Simulation summary

| compound | symmetry | method | result |
|---|---|---|---|
| monoclinic Ba2ZnSbAs | P2_1/m | r2SCAN+rVV10 | K0 32 GPa |
| orthorhombic Ba3Sn2O7 | Cmmm | r2SCAN+rVV10 shifted to the HSE06 gap | a-axis refractive index at 589 nm 2.01; index of refraction along b at a wavelength of 589 nm 2.02; refractive index for 589 nm light polarised parallel to the c-axis 2.02 |
| CuMn2V3(PO4)6 | P1 | r2SCAN+U | calculated minimum direct band gap 0.43 eV |
| monoclinic AgCoTeO6 | Cc | r2SCAN+U | elastic modulus c11 290 GPa; elastic modulus c12 114 GPa; elastic modulus c13 70.4 GPa; elastic modulus c22 252 GPa; elastic modulus c23 56.0 GPa; elastic modulus c33 131 GPa |
| cubic YbMgNiH4 | P2_13 | r2SCAN | shear modulus μ 34.1 GPa; Young's modulus E 84.5 GPa; lateral contraction ratio ν 0.24; calculated density 5.99 g/cm³; bulk modulus 54.2 GPa; Ranganathan–Ostoja-Starzewski anisotropy index 0.19 |
| monoclinic TiC2N6H12F6 | C2/m | r2SCAN+rVV10 | Vzz(Ti) 0.47 ×10²¹ V/m²; titanium electric field gradient (EFG) asymmetry parameter 0.70; Ti quadrupolar coupling magnitude 2.81 MHz; highest-frequency Ti NQR line 0.572 MHz; Vzz(C) 2.73 ×10²¹ V/m²; carbon electric field gradient (EFG) asymmetry parameter 0.01 |
| cubic Sc4MgNi | F-43m | r2SCAN | number of electrons in occupied 3d states per Sc atom 1.9; occupied Sc 3d band center relative to the Fermi level -1.15 eV; number of electrons in occupied 3d states per Ni atom 8.9; occupied Ni 3d band center relative to the Fermi level -2.25 eV |
| tetragonal GdFeO4 | I4_1/amd | r2SCAN+U | CBM effective mass 1.60 mₑ |